Simulation summary

r²SCAN+rVV10 gives niobium a compression modulus of 179 GPa. When it is measured, the bulk modulus is 163.78 GPa (298 K).
HSE06 predicts that ZnAlSbTe [Pmm2] has a calculated band-gap energy of 1.32 eV.
r2SCAN predicts that VSi23O48 [P1] has a volume of 23.6 Å³/atom.
r2SCAN predicts that the (10-10) surface of Hf2GaC [P63/mmc] has a workfunction of 3.78 eV.
r2SCAN predicts that the (001) surface of Rb16PbHg7F32 [P4/mmm] (remark: perhaps lowered by a distortion) has a surface energy of 0.22 J/m².
G0W0 from r²SCAN, before the exciton predicts that AuSbSO2F6 [P21/c] has a calculated G0W0 band gap without excitonic effects of 4.68 eV.
r²SCAN, against HSE06's band edges predicts that interstitial Co in YScO3 [Ibca] has a donor CTL below the CB minimum of 1.56 eV, an acceptor energy level EA measured from the top of the valence band of 4.82 eV and a deepest defect level measured from the nearest band edge of 2.43 eV.
r2SCAN gives Hf2Ge [Pnma] (remark: the magnetic order is undecided) a magnetic moment of 0.00 μB per atom.